When MnO2 (Pnma) is measured, the formation enthalpy is -520.1 kJ/mol (orthorhombic, 298 K).
Task: estimate the PW91 result for ramsdellite MnO2 (remark: not the ground state; doubtful: it includes the strain energy of another functional's geometry).
Answer: enthalpy of formation -1.79 eV/atom

Task: estimate the DFT-PBE result for an AgCrTe2(11-20) slab (R3m, no. 160) (6.2 Å film).
Answer: electron work function 4.86 eV